Computed values

crystal  symmetry  case  theory  remark  result
the reaction AlF3* → AlF2* + F* on Mo(110)  -  -  rev-vdW-DF2  this method puts whole depositions too far uphill  reaction energy (each species adsorbed separately) 0.43 eV
InGaZnO₄ (space group R3m) doped with 3.1×10²¹ cm⁻³ Sc on 25% of the Zn sites  -  Ga and Zn ordered into separate layers, periodic impurities in the neutral charge state, lattice vectors from r2SCAN before doping, SOC off  TASK on r²SCAN geometries  not checked against measurements  Fermi level above the conduction band edge 1.862 eV
the gas-phase dissociative ionization e⁻ + W(CO)4(N2) → W(CO)3(N2) + CO⁺ + 2 e⁻  -  -  r²SCAN-D4//ωB97X-D3(BJ)  not checked against measurements  thermochemical threshold energy at 0 K 15.88 eV
surface reaction BCl* + H* → HCl* + B* on the Ru(0001) surface  -  -  rev-vdW-DF2  this method missed its lab check; only an estimate, as no saddle converged  activation barrier from the separately adsorbed reactants 2.01 eV
InGaZnO4  P2/m  Ta on Ga's site, Ga and Zn ordered in rows, charge +2, atom: O with 1 Ta at 1.85 Å and 2 Zn at 2.03 Å, 1.9 Å from the defect  PBEsol ΔSCF on r²SCAN geometries  such values missed their lab check  core-level O 1s binding-energy shift (relative to the same site in the perfect crystal) 1.32 eV; core-level O 1s binding-energy shift (relative to the mean over O's sites in the perfect crystal) 1.42 eV
the transition state of the gas-phase oxidative addition WCp2 + SiH2Cl2 → WH(SiHCl2)Cp2  -  triplet path  ωB97X-D3(BJ)  -  Si-H distance (breaking bond) 1.68 Å; Si-H Mayer bond order (breaking bond) 0.52; W-Si distance (forming bond) 2.51 Å; W-Si Mayer bond order (forming bond) 0.74; W-H distance (forming bond) 2.00 Å; W-H Mayer bond order (forming bond) 0.36
Ge  Fd-3m  interstitial Cu at the 90° Shockley partial, Burgers vector 1/6⟨112⟩, line along ⟨110⟩, glide plane (111), core structure: glide set, with the double-period reconstruction, one defect per 16.1 Å of line  r²SCAN  -  distance from Cu to its nearest atom (at the core, charge -1) 2.29 Å; Löwdin charge of Cu (at the core, charge -1) 0.73 e; distance of its best site from the core's centre (charge -1) 4.4 Å; excess Voronoi volume of its best site in the clean core (charge -1) 2.2 %
reaction WH₆(g) + e⁻ → WH₅⁺(g, rearranged) + H⁻(g) + e⁻  -  -  PBE0-D3(BJ)//ωB97X-D3(BJ)  not checked against measurements  thermochemical threshold energy at 0 K 10.57 eV
the reaction SiH4* → SiH3* + H* on Mo/Si-terminated tetragonal MoSi2(110)  -  -  harmonic transition-state theory on RPBE//rev-vdW-DF2  -  log10 of the forward rate constant in s⁻¹ (200 °C) 12.7; log10 of the forward rate constant in s⁻¹ (300 °C) 12.8; log10 of the forward rate constant in s⁻¹ (400 °C) 12.8; log10 of the backward rate constant in s⁻¹ (300 °C, per site at unit coverages) 12.6; log10 of the reaction probability per collision from the gas (300 °C) 0.0
H abstraction from H₂O* by Me-amd* yielding OH* and HMe-amd* on the (111) surface of rhodium  -  HMe-amd: N,N'-dimethylacetamidine, Me-amd: N,N'-dimethylacetamidinate  rev-vdW-DF2  not checked against measurements  reaction energy (each species adsorbed separately) 0.01 eV
a-Si₃N₄ with 4.3 NH₂/nm² and 4.3 NH/nm²  -  1,3-dimethylimidazol-2-ylidene adsorbed, 1.16 nm² of surface per supercell  r²SCAN+rVV10  one patch of a glass that a learned potential made; the slab has a lower form  shortest distance from the molecule's C to the surface's H 2.24 Å; net Bader charge of the adsorbed molecule 0.03 e
a-InGaO (In:Ga = 3:1)  -  O atom (bonded to 2 In and 1 Ga; 3.67 Å from the defect) at interstitial H (charge -1; as a hydroxyl; nearest metals Ga at 2.4 Å, Ga at 2.5 Å, In at 2.7 Å, Ga at 2.8 Å and In at 3.0 Å)  r²SCAN  not checked against measurements; a learned potential made the glass; it may ionize in a larger cell; metals trap two of the electrons, and in HSE06 such forms are almost never as stable as charge +1; includes a lasting rearrangement of the glass; without the cell's charged background, about 0.2 eV higher per unit of positive charge; with the core hole its sign may differ  initial-state O 1s binding-energy shift (relative to its element's mean in the defect-free film) -0.19 eV; initial-state O 1s binding-energy shift (relative to the same atom without the defect) 0.17 eV
In-Ga-Zn oxide (amorphous, 4:2:3 metal atomic ratio)  -  O atom (bonded to 1 In, 1 Ga and 1 Zn; 3.31 Å from the defect) at interstitial H (charge -1; as a hydroxyl; nearest metals Zn at 2.3 Å, Ga at 2.5 Å, Zn at 2.6 Å, In at 2.8 Å and Zn at 2.9 Å)  r²SCAN  not checked against measurements; a learned potential made the glass; it may ionize in a larger cell; metals trap two of the electrons, and in HSE06 such forms are almost never as stable as charge +1; includes a lasting rearrangement of the glass; without the cell's charged background, about 0.2 eV higher per unit of positive charge; with the core hole its sign may differ  initial-state O 1s binding-energy shift (relative to its element's mean in the defect-free film) 0.11 eV; initial-state O 1s binding-energy shift (relative to the same atom without the defect) 0.19 eV
α-cristobalite SiO₂(101) surface with 4.9 single silanol groups per nm²  -  C atom (in a molecule with no bond to the surface; bonded to O and 2 C; one of 2 alike) of intact adsorbed hexafluoroacetylacetone (enol), adsorption density 0.61 nm⁻²  r²SCAN ΔSCF on r²SCAN+rVV10 geometries  not checked against measurements; less sure, as electrons probably drifted into a level that the hole pulls down  core-level C 1s binding-energy shift (relative to C bonded to O and 2 C in gaseous Hhfac, 1.31, 1.36 and 1.52 Å from its heavy neighbours) -0.11 eV; final-state (screening) part of the C 1s shift (relative to C bonded to O and 2 C in gaseous Hhfac, 1.31, 1.36 and 1.52 Å from its heavy neighbours) -0.76 eV
orthorhombic hafnium monosilicide (HfSi)  #62  (111) slab, outer planes as cut: Si/Hf/Hf/Si at depths of 0.0/0.3/0.6/0.9 Å, axes: 6.9 × 3.8 × 5.2 Å  rev-vdW-DF2  not checked against measurements  work function 4.3 eV
ligand substitution in water ([Cu(H₂O)₄]⁺ + N₂H₄ ⇄ [Cu(N₂H₄)(H₂O)₃]⁺ + H₂O)  -  ligand, in any protonation state: hydrazine  PBE0-D3(BJ)/SMD//B3LYP-D4 with 12 explicit outer waters  the same calculation in ωB97M-V/SMD missed its lab check; the method's mean absolute error on like measurements is 2.2 log units  log10 of the binding constant at 25 °C 5.6
Si(001)-(2×1):H surface  -  band of the scissor of SiH2 bonded to two Si (one mode per cell) at the reacting site before the step H* + H* → H2(g) (with one atom from each of two neighbouring top atoms that aren't dimerised (SiH-H and GeH-H); each site atom also has an outer H), computational cell 2.4 nm² in area  rev-vdW-DF2  not checked against measurements  infrared intensity (per cell, field normal to the surface) 15 km/mol
wurtzite gallium nitride  #186  interstitial O (Oᵢ), charge 0, Cs symmetry, local vibrational mode: the 3rd highest of 3, in a phonon gap  r²SCAN  its lab check passed, but had no case like this  harmonic wavenumber 379 cm-1; harmonic wavenumber (¹⁸O in place of ¹⁶O at the defect's O) 371 cm-1; harmonic wavenumber (¹⁵N in place of ¹⁴N at an N 1.46 Å from the defect's O) 373 cm-1
a (110) superlattice of perovskite SrTiO3 and BaZrO3  -  1 and 1 cation planes in turn, stress-free, space group Fmm2  PBEsol  not checked against measurements  lowest zone-center optical phonon (40-atom cell, no LO-TO splitting) 37 cm-1; highest zone-center optical phonon (40-atom cell, no LO-TO splitting) 801 cm-1
dissociative electron attachment to gas-phase GaBr₃(THF) yielding Br⁻ and GaBr₂(THF)  -  thf: tetrahydrofuran  PBE0-D3(BJ)//ωB97X-D3(BJ)  not checked against measurements  thermochemical threshold energy at 0 K 0.52 eV
dissociation of adsorbed CH₃CH(CH₃)NC(CH₃)NC(CH₂)CH₃ into adsorbed CH₃C(CH₂)NC(CH₃)NC(CH₃)CH₃ and an adsorbed H atom on Ni-terminated δ-Ni₂Si(100) (axes b < a < c)  -  -  harmonic transition-state theory on optB88-vdW//rev-vdW-DF2  the same calculation in rev-vdW-DF2 missed its lab check on barriers  log10 of the forward rate constant in s⁻¹ (200 °C) 3.1; log10 of the forward rate constant in s⁻¹ (300 °C) 4.8; log10 of the forward rate constant in s⁻¹ (400 °C) 6.1; log10 of the backward rate constant in s⁻¹ (300 °C, per site at unit coverages) 7.4
reaction Si(CH3)3(N(CH3)2)* → Si(CH3)2(N(CH3)2)* + CH3* on W(110)  -  -  rev-vdW-DF2  this method missed its lab check  activation barrier from the adsorbed reactant 0.57 eV; energy of the transition state relative to the gas-phase reactant -0.56 eV
gas-phase dissociative electron attachment e⁻ + MoCpBr2 → MoBr2 + Cp⁻  -  -  B2GP-PLYP-D3(BJ)//ωB97X-D3(BJ)  not checked against measurements  thermochemical threshold energy at 0 K 2.19 eV
Σ15 (5-12)[11-2] symmetric tilt grain boundary in bcc Nb  -  -  r²SCAN  not checked against measurements  work of separation to the crystal's plain, relaxed faces 3.76 J/m²; work of cleaving the perfect crystal on the boundary's planes 5.01 J/m²
CHCHCCHCH* → CHCHCCHC* + H* on Ni(111)  -  -  optB88-vdW//rev-vdW-DF2  the same calculation in rev-vdW-DF2 missed its lab check  activation barrier from the adsorbed reactant 0.77 eV
a single Ru adatom on Ir(111) under 1.5% of biaxial compression  -  -  transition-state theory on RPBE with r²SCAN+rVV10's prefactor  not checked against measurements  rate per path of hopping in the easiest direction (25 °C) 3.1e+08 s⁻¹; rate per path of hopping in the easiest direction (100 °C) 1.8e+09 s⁻¹; rate per path of hopping in the easiest direction (250 °C) 1.4e+10 s⁻¹; rate per path of hopping in the easiest direction (400 °C) 4.2e+10 s⁻¹
orthorhombic Ti₂Pd₃  #63  crystal structure from r²SCAN, lattice constants ordered c < b < a  HSE06 + Boltzmann transport with a constant mean free path  not checked against measurements  transverse orbital magnetoresistance Δρ/ρ (averaged over three axes, with field times mean free path at 100 T nm) 3.3 %; transverse orbital magnetoresistance Δρ/ρ (averaged over three axes, with field times mean free path at 1000 T nm) 73 %; longitudinal orbital magnetoresistance Δρ/ρ (averaged over three axes, with field times mean free path at 100 T nm) 2.0 %; longitudinal orbital magnetoresistance Δρ/ρ (averaged over three axes, with field times mean free path at 1000 T nm) 32 %
aqueous-phase conversion of [Mo(OH)₄(H₂O)₂] to [MoCl(OH)₃(H₂O)₂] with uptake of Cl⁻ and H⁺ and release of H₂O  -  -  ωB97M-V/SMD//B3LYP-D4 with 12 explicit outer waters  not checked against measurements, and ωB97M-V/SMD's mean absolute error on binding constants is 1.8 log units  log10 of the equilibrium constant at 25 °C 3.8; standard Gibbs energy of reaction at 25 °C -21.4 kJ/mol
gas-phase electron-impact dissociative ionization Rh(CO)(NH₃) + e⁻ → NH₃⁺ + Rh(CO) + 2e⁻  -  -  B2GP-PLYP-D3(BJ)//ωB97X-D3(BJ)  not checked against measurements  thermochemical threshold energy at 0 K 11.49 eV
polar orthorhombic (Pca21) HfO2 with Al on 6.25% of the cation sites and Nb on 6.25% of the cation sites  -  (001) film at 0% biaxial strain, one quasi-random Hf28Al2Nb2O64 cell  r²SCAN+rVV10  -  mean Bader charge of Al 2.60 e; mean Bader charge of Hf 2.73 e; mean Bader charge of Nb 2.88 e; mean Bader charge of O -1.37 e
gas-phase dissociative attachment (e + Fe(O₂CH)₂ → O₂CH⁻ + Fe(O₂CH))  -  -  PBE0-D3(BJ)//ωB97X-D3(BJ)  not checked against measurements; a ground state's spin is unsure  thermochemical threshold energy at 0 K 1.43 eV
perovskite-type SrTiO₃/CaTiO₃ superlattice with (111) interfaces  -  1 and 1 cation planes in turn, stress-free, space group Pmn21, pseudocubic axes a ≤ b ≤ c, single domain at 0 K and fixed strain  r²SCAN+rVV10 with PBEsol's Born charges and ε∞  this method missed its lab check; functionals disagree over twofold along one direction; the cell is polar, so this may be a frozen ferroelectric's response; omits the quantum motion that keeps real SrTiO3 non-polar  mean static permittivity 376; static permittivity normal to the layers 311; static permittivity along a 670; static permittivity along b 229; static permittivity along c 229